## rhombohedral bismuth iron oxide
LDA results
computed maximum gap around the Fermi energy: 0.649 eV
computed energy separation between the highest filled and lowest empty states: 0.649 eV

## Zn$_{3}$Si$_{2}$GeP$_{6}$ (space group C2)
r²SCAN results
volume per atom: 19.2 Å³/atom

## Cd$_{2}$Zn$_{3}$Se$_{2}$Te$_{3}$ (space group Cm)
GGA-PBEsol results
formation energy from the elements: -0.47 eV/atom

## Ga$_{8}$N$_{7}$P (space group Cm)
r²SCAN results
unit-cell edge length a: 10.66 Å
cell parameter along the b axis: 6.524 Å
c-axis length: 7.777 Å

## Pd2B (space group Pnnm), Li substituting for Pd, 1 in 16
optB88-vdW results
remark: doubtful: it includes the strain energy of another functional's geometry
ΔE$_{sub}$: 0.24 eV

## Sc$_{3}$Zr (space group P4/mmm), (110) facet, 6.8 Å slab
vdW-DF2 results
workfunction: 3.50 eV

## NbCl3I (space group C2/m), Se substituting for Cl (2-fold site), 1 in 18
WC results
remark: doubtful: it includes the strain energy of another functional's geometry
ΔE$_{sub}$: 1.63 eV

## Sc5Si2As (space group Fmmm), neutral As vacancy, 32-atom cell, from the pure elements
TM results
remark: doubtful: it includes the strain energy of another functional's geometry
formation energy E$_{f}$: 4.71 eV

## SrSnF$_{6}$ (space group R$\bar{3}$), neutral point defect V$_{\mathrm{Sr}}$, supercell size: 32 atoms
r²SCAN results
mean outward displacement of first-shell atoms from the defect site: -0.024 Å
largest host-atom relaxation distance: 0.140 Å

## SrRuSn$_{3}$ (space group I4mm), (100) facet, 7.2 Å slab
r²SCAN results
average DOS within approximately ±0.2 eV of the Fermi level: 0.726 states/eV per atom

## Sc$_{3}$Ir$_{2}$Ni (space group P4/mmm), (101) facet, 9.0 Å slab
GGA-PBEsol results
average DOS within approximately ±0.2 eV of the Fermi level: 0.457 states/eV per atom

## L21 Co$_{2}$FeAl, point defect Ag$_{\mathrm{Fe}}$, 1 of 8 replaced
r²SCAN results
unit-cell edge length a: 5.697 Å
⟨d$_{NN}$⟩ (dopant site, 8-fold coordination): 2.511 Å
per-atom volume change ΔV/V$_{0}$: 2.050 %

## CaPt$_{2}$AuO$_{6}$ (space group C2/m), point defect F$_{\mathrm{O}}$ (3-fold site), 1 of 18 replaced
mBEEF results
average DOS within approximately ±0.4 eV of the Fermi level: 0.264 states/eV per atom

## iron(II) diphosphate, slab cut parallel to the (010) plane, thickness ≈ 12 Å, Sn substituted for the outermost Fe
r²SCAN results
maximum local spin moment: 3.553 μ_B

## EuIrSn$_{2}$ (space group Cmcm), (010) facet, 11.0 Å slab
CHGNet 0.3.0 (machine-learned potential) results
surface energy γ: 0.32 J m⁻²

## (10-10) beta2-Na2ThF6 surface, 10.4 Å thick layer
GGA-PBEsol results
computed energy gap: 6.53 eV

## SrYAuSe$_{3}$, slab cut parallel to the (010) plane, around 8 Å in thickness, indices relative to the ordered structure's axes, outermost Se exchanged for S
HISS+SOC results
conduction band minimum below the vacuum level: 3.22 eV

## Hf2NiC (space group Cmcm), (110) surface, 9.8 Å film
HSE06 results
remark: doubtful: it includes the strain energy of another functional's geometry
surface energy γ: 2.70 J m⁻²

## Ca2Pd2CuGe3 (space group Pm)
vdW-DF2 results
computed energy gap: 0.00 eV

## cobalt monoaluminide (space group P3m1), (11$\bar{2}$0) facet, 6.7 Å slab
r²SCAN results
net magnetic moment μ: 0.78 μB per atom

## Ti$_{6}$Al$_{2}$C (space group Fm$\bar{3}$m), (111) facet, 9.4 Å slab
r²SCAN results
average DOS within approximately ±0.2 eV of the Fermi level: 0.775 states/eV per atom
near-E$_{F}$ spin polarization: -21.99 %
maximum local spin moment: 0.805 μ_B

## LaTa$_{2}$N$_{4}$ (space group Cmcm)
r²SCAN+SOC results
average DOS within approximately ±0.4 eV of the Fermi level: 0.165 states/eV per atom

## Ba$_{2}$WO$_{3}$F$_{4}$ (space group Cc), point defect Cl$_{\mathrm{F}}$ (site 3 of 4), 1 of 16 replaced
GGA-PBEsol results
remark: doubtful: the cell isn't fully relaxed
ΔE$_{sub}$: 2.21 eV

## SrSnO$_{2}$ (space group Pmmn)
r²SCAN results
remark: doubtful
effective mass of electrons: 0.68 m0

## SnPtS2Te2 (space group Pm)
TASK results
computed maximum gap around the Fermi energy: 0.396 eV
computed energy separation between the highest filled and lowest empty states: 0.396 eV

## Ba$_{6}$HfO$_{8}$ (space group Fm$\bar{3}$m)
HSE06 results
unit-cell edge length a: 10.73 Å
crystallographic density D$_{x}$: 6.082 g/cm³
average nearest-neighbor distance: 2.426 Å
mean nearest-neighbour (NN) distance of barium for a coordination number of 6: 2.719 Å

## rutile VO2 (space group P42/mnm), (100) surface, 4.5 Å film
LDA results
net magnetic moment μ: 0.33 μB per atom

## divanadium trioxide (space group C2/m), (100) facet, 5.0 Å slab
HSEsol results
remark: doubtful: it includes the strain energy of another functional's geometry
surface energy γ: 1.02 J m⁻²

## ScBi$_{2}$S$_{4}$Cl (space group C2/m), (010) facet, 7.8 Å slab
r²SCAN results
conduction band minimum below the vacuum level: 4.45 eV

## In$_{5}$AlAs$_{2}$Sb$_{4}$ (space group P1), neutral point defect V$_{\mathrm{In}}$ (site 1 of 5), 36-atom cell, chemical potentials of the pure elements
optB88-vdW results
remark: doubtful: it includes the strain energy of another functional's geometry
formation energy E$_{f}$: 2.19 eV

## PtPdTe$_{3}$S (space group P3m1)
r²SCAN+D3(BJ) results
volume per atom: 22.5 Å³/atom

## Sr$_{2}$Ag$_{3}$GaAl$_{4}$ (space group P$\bar{4}$m2), neutral point defect Ga$_{\mathrm{i}}$, supercell size: 30 atoms
r²SCAN+SOC results
average DOS within approximately ±0.4 eV of the Fermi level: 0.380 states/eV per atom